Calculated properties

lone aluminum atom on a free-standing one-layer InSe membrane with one missing Se atom in the top face was studied in r2SCAN+rVV10 (remark: this method missed its lab check; a lower state that displaces an atom of the sheet isn't counted), where its binding energy (at its deepest site, against the free atom, positive if bound) equals 2.66 eV, its energy relative to bulk Al (at its deepest site) equals 1.08 eV and its energy relative to an adatom on the pristine sheet (at its deepest site) equals -1.59 eV.
The band of the Si-H stretch of SiH bonded to three Si (2 modes per cell) at the reacting site before the step SiH3* → SiH* + H2(g) (at two bonded surface atoms (Si-SiH3 and Si-H)) on otherwise hydrogen-terminated Si(110) surface (1.3 nm² cell) was studied in PBEsol, where its harmonic wavenumber (intensity-weighted mean) equals 2085 cm-1.
Within scalar-relativistic CCSD(T), an isolated pair of neutral Rb and Au atoms (lowest electronic state found, relative to the separate atoms) (remark: not checked against measurements) is found to have an interaction energy (1.1 Å apart) of 156.1 eV, an interaction energy (1.2 Å apart) of 100.3 eV, an interaction energy (1.3 Å apart) of 65.11 eV, an interaction energy (1.4 Å apart) of 42.48 eV, an interaction energy (1.5 Å apart) of 27.69 eV and an interaction energy (1.6 Å apart) of 17.95 eV.
Mo_2/β-Si$_{3}$N$_{4}$(0001) (bare surface) (unreacted with the surface) was studied in rev-vdW-DF2 (remark: the same calculation in r2SCAN+rVV10 missed its lab check; an atom lies within the surface; the surface is metastable, as it has a lower form; the flat form isn't level), where its energy of the heaped or upright form less the flat-lying form equals -0.53 eV.
Within transition-state theory on r2SCAN+rVV10 (no better than guessing on published processes), the initial uptake of Mo(CO)6 after the inhibitor 2,2,6,6-tetramethyl-3,5-heptanedione (enol) (100 Pa; a full layer wherever it stays) on adsorbate-free W(110) against non-crystalline Si$_{3}$N$_{4}$ with 4.3 NH$_{2}$ and 4.3 NH per square nanometre (precursor at 10 Pa) (remark: this method missed its lab check on sticking probabilities; first steps on ideal surfaces, not a film's selectivity; one patch of a glass that a learned potential made; the slab has a lower form; this approach missed its lab check on selectivity; uptake on W(110) is rough) is found to have a log10 of the uptake rate on W(110) over that on Si3N4 (150 °C) of -1.0, a log10 of the uptake rate on W(110) over that on Si3N4 (250 °C) of -1.2 and a log10 of the uptake rate on W(110) over that on Si3N4 (350 °C) of -1.3.
The vacancy-vacancy pair (VO–VSn) in rutile tin dioxide (charge -1, spin 1/2, about C1 symmetry, nucleus: Sn with 6 O at 2.02 to 2.08 Å, 2.07 Å from the atom with the most spin) was studied in r2SCAN on HSE06 geometries, where its net spin on the atom (in its Voronoi cell) equals -0.007 electrons.
An In atom (with a share of the trapped electrons; neighbours O at 2.11, 2.21, 2.24 and 2.25 Å; nearest metal Zn at 2.58 Å; 1.52 Å from the defect) at an O vacancy (charge 0; the missing O was bonded to 1 In, 1 Ga and 1 Zn; nearest metals In at 1.5 Å, Zn at 1.7 Å, Ga at 2.7 Å, Zn at 2.9 Å and Zn at 3.5 Å) in low-density non-crystalline InGaZnO$_{4}$ (mass density 4.75 g/cm³) was studied in r²SCAN (remark: not checked against measurements; a learned potential made the glass; includes a lasting rearrangement of the glass; with the core hole its sign may differ), where its initial-state In 1s binding-energy shift (relative to its element's mean in the defect-free film) equals -0.46 eV and its initial-state In 1s binding-energy shift (relative to the same atom without the defect) equals -0.36 eV.
Within r2SCAN+rVV10, the reaction AlCl3 → AlCl2* + Cl* (dissociative adsorption) on uncovered Ir(111) surface (1.02 nm² cell) is found to have a Bader charge of the reacting Ir atom at the transition state of -0.24 e, a Bader charge of the reacting Al atom at the transition state of 2.35 e and a Bader charge of the reacting Cl atom at the transition state of -0.48 e.
Within PBEsol, substitutional Zr on the Rh site at the 1/2⟨110⟩ edge dislocation in rhodium (Fm-3m, no. 225) (Burgers vector 1/2⟨110⟩, line along ⟨112⟩, glide plane (111), one defect per 9.3 Å of line) is found to have a distance from Zr to its nearest atom (at the core) of 2.62 Å, a Löwdin charge of Zr (at the core) of 0.19 e, a distance of its best site from the core's centre of 3.0 Å and an excess Voronoi volume of its best site in the clean core of 6.7 %.
Within B2GP-PLYP-D3(BJ)//ωB97X-D3(BJ), the reaction Si$_{2}$H$_{5}$(g) + e⁻ → SiH$_{3}$SiH⁺(g) + H(g) + 2e⁻ (remark: not checked against measurements) is found to have a thermochemical threshold energy at 0 K of 11.16 eV.
Within rev-vdW-DF2, CH$_{2}$* → CH* + H* on the Si-terminated CoSi$_{2}$(111) surface (remark: not checked against measurements) is found to have a reaction energy (each species adsorbed separately) of 0.75 eV.
Within ωB97M-V//ωB97X-D3(BJ), the gas-phase dissociative ionization e⁻ + BBr3(OMe2) → BBr3 + Me2O⁺ + 2 e⁻ (remark: not checked against measurements) is found to have a thermochemical threshold energy at 0 K of 10.34 eV.
the perovskite polymorph of CaTiO$_{3}$ ((110) film at -2% biaxial strain, space group Pnma, pseudocubic axes a ≤ b, single domain at 0 K and fixed strain) was studied in LDA (remark: the same calculation in r2SCAN+rVV10 missed its lab check; functionals disagree over twofold along one direction; r2SCAN+rVV10 overestimates undoped CaTiO3's permittivity), where its mean static permittivity equals 172, its static permittivity normal to the film equals 231, its static permittivity along a equals 225, its static permittivity along b equals 225 and its static permittivity along c equals 65.5.
Within transition-state theory on r2SCAN+rVV10, MoO2Cl2 adsorbed on a full inhibitor layer of (3-aminopropyl)triethoxysilane (bound by APTES + H* → SiC7H18NO2* + C2H6O; 1.4 per nm²) on amorphous SiO2 with 4.1 OH per nm² (1.45 nm² cell, gas at 10 Pa) (remark: not checked against measurements; one patch of a glass that a learned potential made; the slab has a lower form; with estimated vibrations) is found to have a log10 of the equilibrium fractional coverage by the intact molecule, ignoring reactions (400 °C) of -7.4.
a free-standing (111) film of 5 cation layers cut from polar orthorhombic (Pca21) HfO2 (polar axis c, 1×2 cell, with 1 × (OH⁻ added on the positive face and H⁺ added on the negative face) per 90 Å² cell) was studied in r2SCAN+rVV10 (remark: not checked against measurements), where its mean bond length of O bound to 2 cations (at the polarization's positive face) equals 2.01 Å, its mean Bader charge of O bound to 2 cations (at the polarization's positive face) equals -1.28 e, its mean bond length of O bound to 3 cations (at the polarization's positive face) equals 2.16 Å, its mean Bader charge of O bound to 3 cations (at the polarization's positive face) equals -1.33 e, its mean bond length of O bound to 4 cations (at the polarization's positive face) equals 2.18 Å and its mean Bader charge of O bound to 4 cations (at the polarization's positive face) equals -1.34 e.
A Ga atom (bonded to 4 O; 3.87 Å from the defect) at an O vacancy (charge 0; the missing O was bonded to 2 Ga and 1 Zn; nearest metals Zn at 1.6 Å, Ga at 1.6 Å, Ga at 2.7 Å, Zn at 3.7 Å and Ga at 3.7 Å) in amorphous Ga-Zn oxide (Ga:Zn = 1:1) was studied in HSE06 on r2SCAN geometries (remark: such values missed their lab check; a learned potential made the glass), where its quadrupole coupling C_Q of ⁷¹Ga equals -16.4 MHz.
Within HSE06, H at an interstitial site in amorphous In-Ga-Zn oxide (In:Ga:Zn = 1:1:2 at. ratio) (mean over 4 sites with 1 In + 1 Ga around the site, Fermi level at the conduction band minimum, against ½H2) (remark: a learned potential made the glass; not checked against measurements) is found to have a formation energy (charge -1, counting only the hydride at -1) of 1.10 eV.
cation-deficient wurtzite AlN with 2.08% of cation sites vacant to compensate Hf on 6.25% of cation sites (stress-free, one quasi-random Al44Hf3N48 cell) was studied in LDA (remark: the same calculation in r2SCAN+rVV10 missed its lab check), where its electromechanical coupling kt² equals 10.8 %.
Within r2SCAN-D4//ωB97X-D3(BJ), the reaction BH(OH)$_{2}$(g) + e⁻ → B(OH)$_{2}$⁺(g) + H(g) + 2e⁻ (remark: not checked against measurements) is found to have a thermochemical threshold energy at 0 K of 11.20 eV.
Within HSE06, one H substituting for O in amorphous In$_{2}$O$_{3}$ (mean over 7 sites with 3 In around the site) (remark: a learned potential made the glass; not checked against measurements) is found to have a reaction energy per H of filling the vacancy from H2 gas (negative if favourable) (charge +2 when empty and +1 when filled, Fermi level at the conduction band minimum) of 0.37 eV.
SiMe3(NHSiMe3) adsorbed on hydroxylated anatase TiO2(001), with 4.7 terminal OH per nm² (coverage 0.78 per nm², intact) was studied in HSE06-D3//r2SCAN+rVV10 (remark: not checked against measurements; the real surface's reconstruction is left out), where its adsorption energy (negative if bound) equals -1.15 eV.
Within PBE0-D3(BJ)//ωB97X-D3(BJ), the gas-phase dissociative electron attachment e⁻ + SiMe2 → SiMe + CH3⁻ (remark: not checked against measurements) is found to have a thermochemical threshold energy at 0 K of 3.13 eV.
Within ωB97X-D3(BJ), gaseous IrHF3⁻ (triplet, anion of: trifluorohydridoiridium) is found to have a zero-point energy of 0.370 eV, a lowest harmonic wavenumber of 178 cm-1 and a highest harmonic wavenumber of 2183 cm-1.
Within LAK on r2SCAN geometries, an O atom (bonded to 2 In and 1 Ga; 2.65 Å from the defect) at an O vacancy holding two H (charge 0; as two H on metals; the missing O was bonded to 2 In and 2 Ga; nearest metals Ga at 2.1 Å, In at 2.1 Å, Ga at 2.2 Å, In at 2.5 Å and Ga at 3.3 Å) in amorphous InGaO_x (In/Ga = 3/1) (remark: such values missed their lab check; a learned potential made the glass) is found to have a quadrupole coupling C_Q of ¹⁷O of 4.99 MHz.
Within r2SCAN+rVV10, polar orthorhombic (Pca21) HfO2 with Ti on 18.8% of the cation sites (stress-free, one quasi-random Hf26Ti6O64 cell, single domain, axis 1 the long one and 3 along the polarization as counted from fluorite) (remark: not checked against measurements; functionals disagree widely) is found to have a piezoelectric constant e33 of -2.02 C/m².
Within ωB97M-V/SMD//B3LYP-D4, the aqueous cleavage of the Ge-F bond of Ge(OH)3-F by H2O2 (keeping its O-O bond) (3 further explicit waters, etchant at 1 mol/L, associative path) (remark: this method missed its lab check) is found to have an electronic energy of the product complex relative to the separated reactants of -11.8 kJ/mol.
atomic H on C$_{6}$H$_{6}$-precovered Mo(110) (1.1 C$_{6}$H$_{6}$/nm²) (1.75 nm² cell) was studied in r2SCAN+rVV10//rev-vdW-DF2 (remark: the same calculation in rev-vdW-DF2 missed its lab check on clean surfaces; the clean surface's cell may differ in width), where its change in adsorption energy from the clean surface (positive if weaker) equals -0.02 eV.
Within ωB97M-V//ωB97X-D3(BJ), gaseous RuF4 (name: ruthenium tetrafluoride) is found to have a Ru 4d share of the orbital emptied by vertical ionization of 51 %, a F 2p share of the orbital emptied by vertical ionization of 46 % and a root-mean-square radius of the orbital emptied by vertical ionization of 1.4 Å.
Within ωB97M-V/SMD//B3LYP-D4, the aqueous cleavage of the Si-N bond of Si(NH2)3-NHSi(CH3)3 (a cluster model of SiCN) by water (helped by H3PO4) (3 further explicit waters, etchant at 1 mol/L, associative path) (remark: this method missed its lab check; the vibrations don't confirm a saddle) is found to have an electronic energy of the fifth transition state relative to the separated reactants (H transfer) of -109.0 kJ/mol.
Within r²SCAN, the Si interstitial (Si$_{\mathrm{i}}$) in ferroelectric lithium tantalate is found to have a distance from the Si atom to its nearest neighbour, O (charge +2) of 1.65 Å.
Within LDA, wurtzite Al$_{0.75}$Sc$_{0.25}$N carrying Mg on the cation sublattice at 4.17% site occupancy and O on the anion sublattice at 4.17% site occupancy (stress-free, one quasi-random Al34Sc12Mg2N46O2 cell) (remark: the same calculation in r2SCAN+rVV10 missed its lab check) is found to have an electromechanical coupling kt² of 21.5 %.
Within rev-vdW-DF2, an ordered monolayer of the carboxylic acid C11H5F17O2 (R-COOH → RCOO* + ½ H2, R = 1H,1H,2H,2H-perfluorodecyl) on pristine (100) facet of Cu (2.25 molecules per nm², 1 per cell) (remark: this kind of calculation missed its lab check) is found to have a monolayer thickness (from the uncoated surface's top atom to the molecules', not counting H) of 10.8 Å.